First-principles data

| Formula | Space group | Case | Method | Result |
|---|---|---|---|---|
| Ti8Ni2AgPd | #139 | - | EAM (force field) | bulk modulus K 111 GPa |
| MoSnO4 | #198 | +1.5% biaxial strain parallel to (001) | GGA-PBEsol | static dielectric constant 20 |